| compound | system | functional | remark | result |
|---|---|---|---|---|
| H-covered Ge(001)-2×1, with its top layer of Si | band of the Si-H stretch of SiH bonded to two Ge (one mode per cell) at the reacting site after the step H* + H* → H2(g) (with both atoms from the first of two neighbouring top atoms that aren't dimerised (SiH-H and SiH-H); each site atom also has an outer H), in-plane cell area of 2.6 nm² | r2SCAN+rVV10 | not checked against measurements; the product may have lower forms | infrared intensity per cell for polarization perpendicular to the surface 17 km/mol |
| an O vacancy near the interface of amorphous Al2O3 on β-Ga2O3(-201) | 6.0 Å into the β-Ga2O3 from interface 1, at a site bonded to 4 Ga | HISS | one site in one model; shallow levels aren't counted | favored defect charge state with the Fermi level at E<sub>V</sub> of β-Ga<sub>2</sub>O<sub>3</sub> 2 e; stable defect charge with Fermi energy at the conduction band bottom of β-Ga<sub>2</sub>O<sub>3</sub> 0.00 e |
| fluorinated monoclinic HfO<sub>2</sub>(-111) surface (18.3 F/nm²) | surface Hf atom (bonded to 4 F and 4 O; 2.2 Å below the adsorbate-free surface's top heavy atom) beside intact adsorbed NH3, coverage 0.76 × 10¹⁴ cm⁻² | HSE06 ΔSCF on r2SCAN+rVV10 geometries | its lab check passed, but had no case like this; the surface is metastable, as it has a lower form; a bond of the surface opens; less sure for a transition metal in a compound | Hf 4f7/2 BE shift from the substrate signal 1.10 eV |
| amorphous In-Ga-O with In:Ga = 1:5 | O atom (bonded to 3 Ga; 2.98 Å from the defect) at an O vacancy (charge +2; the missing O was bonded to 2 Ga; nearest metals Ga at 2.7 Å, Ga at 2.7 Å, Ga at 2.9 Å, Ga at 2.9 Å and Ga at 3.4 Å) | r²SCAN | such values missed their lab check; a learned potential made the glass; includes a lasting rearrangement of the glass | ¹⁷O quadrupolar coupling constant C_Q 5.74 MHz; electric field gradient asymmetry parameter 0.28 |
| thermal ALD of Rh on Rh(100) from Rh(C2H4)2Cp, then H2 | doses: 10 Pa for 2 s then 100 Pa for 10 s, with 5 s purges | a mean-field microkinetic model on rev-vdW-DF2 (worse than guessing on published processes) | this model missed its lab check; the precursor already loosens a ligand as it lands; the model has no sink for the precursor's carbon, so any that stays limits growth; no growth of Rh; that may be false, as this functional puts deposition too far uphill; not yet steady | net Rh loading per cycle at T = 100 °C 0.14 atoms/nm² |
| non-crystalline Sc<sub>2</sub>O<sub>3</sub> | one Ne atom, at one cell's bottleneck, in a ring of 4 Sc and 4 O atoms, centred 1.54 Å from the nearest atom of the undisturbed glass, closest contact Ne to Sc 2.23 Å, at the transition state | r2SCAN+rVV10 | a learned potential made the glass; bonds of the glass change | highest harmonic eigenfrequency of the guest with the glass immobilised 390 1/cm; 2nd highest harmonic normal-mode frequency of the gas species with the glass network fixed 290 1/cm |
| single molybdenum adatom at a close-packed step of Nb(110) | - | GGA-PBEsol | the same calculation in r2SCAN+rVV10 missed its lab check on metal adatoms; the adatom is metastable, as it's lower once it enters or rearranges the surface | E<sub>ad</sub> at the lower side of the step edge (isolated-atom reference, negative = stable) -6.377 eV |
| reaction Ru(C2H5)Cp(CO)2* + O* → Ru(C2H5)(CO)2* + cyclo[CH(O)CHCHCHCH]* on Ru(10-11) | - | optB88-vdW//rev-vdW-DF2 | the same calculation in rev-vdW-DF2 missed its lab check; the saddle is only one stage's, and another may be higher; the barrier may be far too high, as the path may not begin at the reactant's lowest pose; DFT didn't follow the whole path | energy barrier measured from the isolated adsorbed reactants 1.37 eV |
| bare rutile SnO2(110) | etch step *OH + *OH → *O + H2O(g) (H2O forming from OH and a neighbouring OH; once the site has reacted with 2 HCl), 1.29 nm² cell | r2SCAN+rVV10 | not checked against measurements; sensitive to the slab's thickness; the initial surface may have a lower form | ΔE<sub>rxn</sub> (to separated products) 3.67 eV; reaction energy to the pre-desorption adsorbed state 1.65 eV |
| H_i in a-In-Mg-O (In:Mg = 5:1) | sample #2 (145 atoms), Fermi level at the CBM, relative to ½H<sub>2</sub> | HISS | a learned potential made the glass; the activation energy is too high, to judge by measurements on In-Ga-Zn oxides | E<sub>f</sub> + E<sub>m</sub> (lowest formation energy, long-range migration barrier), q = +1 0.32 eV |
| an extra Co atom in amorphous ZrSiO4 | mean over cells' lowest sites | PBEsol on r2SCAN geometries | not checked against measurements; a learned potential made the glass | E(2+/3+) - E<sub>VBM</sub> 0.40 eV; E(+/2+) - E<sub>VBM</sub> 2.13 eV |
| α-quartz SiO<sub>2</sub> | B atom occupying a Si lattice site complexed with a Ge atom occupying a Si lattice site, M<sub>tot</sub> = 1 μ_B at q = -2, M<sub>tot</sub> = 0 μ_B at q = -3, metastable state at q = -2 | r²SCAN | it has rearranged away from the named sites; one charge is never the lowest (negative U); the pair isn't bound at some charges; an unsure charge correction; such energies were too low in their lab check | vertical emission energy for radiative capture of an electron by the defect in charge state -2 0.85 eV; vertical photoionisation energy for electron release from charge state -3 3.51 eV; vertical optical emission energy, defect to valence band, charge -3 before capture 3.10 eV; vertical absorption energy for exciting a valence band electron to the defect at charge -2 5.76 eV |